At the r2SCAN on r2SCAN+rVV10 geometries level, an N atom (bonded to 2 C and Si, and to Cu of the surface) of intact adsorbed SiH2(NEt2)2 on bare (111)-oriented copper surface (adsorbed at a surface density of 0.67 × 10¹⁴ per cm²) shows a Bader charge of N (ground state) of -1.46 e, a Bader charge of N (with the core hole, counting its charge) of -1.30 e and an adsorbate's gain of Bader electrons with the core hole (which overstates the charge transfer) of 0.57. At the r2SCAN on r2SCAN+rVV10 geometries level, an N atom (in C4H12HfN2; bonded to 2 C and Hf) of the adsorbed product of the step O-H* + O-Hf(NMe2)3* → (O)2Hf(NMe2)2* + HNMe2 (earlier: Hf(NMe2)4 binds at O-H and loses NMe2 as HNMe2) on hydroxylated (001) face of monoclinic-phase HfO2 bearing 7.6 bridging OH groups per square nanometer (adsorbed at a surface density of 0.95 × 10¹⁴ per cm²) (remark: the product may have lower forms) shows a Bader charge of N (ground state) of -1.32 e, a Bader charge of N (with the core hole, counting its charge) of -1.20 e and an adsorbate's gain of Bader electrons with the core hole (which overstates the charge transfer) of 0.22. At the r2SCAN on r2SCAN+rVV10 geometries level, an N atom (bonded to 2 C and Zr, and to Zr of the surface; one of 2 alike) of intact adsorbed Zr(NEtMe)4 on hydroxylated (-111) face of monoclinic-phase ZrO2 bearing 4.5 bridging OH groups per square nanometer (adsorbed at a surface density of 0.75 × 10¹⁴ per cm²) (remark: a bond of the surface opens) shows a Bader charge of N (ground state) of -1.23 e, a Bader charge of N (with the core hole, counting its charge) of -1.18 e, an adsorbate's gain of Bader electrons with the core hole (which overstates the charge transfer) of 0.20 and a range of the initial-state N 1s shifts over the like atoms (highest less lowest) of 0.05 eV. According to r2SCAN on r2SCAN+rVV10 geometries, an N atom (in C12H30N4W; bonded to 2 C and W, and to Ta of the surface) of reacted W(NtBu)2(NMe2)2 (split into C10H24N3W (on N and Ta) and C2H6N (on Ta)) on bare cubic TaN(100), distorted (coverage 0.65 per nm²) (remark: the thin slab distorts; the surface is metastable, as it has a lower form; other products may be lower) has a Bader charge of N (ground state) of -1.24 e, a Bader charge of N (with the core hole, counting its charge) of -1.18 e and an adsorbate's gain of Bader electrons with the core hole (which overstates the charge transfer) of 0.59.